Simulation summary

RhAgP2O8 in C2/m
functional: HSE
maximum local spin moment: 0.636 μ_B